Simulation summary

| Compound | Symmetry | Case | Functional | Formation energy [eV] |
|---|---|---|---|---|
| ordered GaP0.8Sb0.2 | Cm | neutral Sb-on-P antisite defect (site 4 of 4), relative to the pure elements, supercell of 30 atoms | SOGGA11 | 0.92 |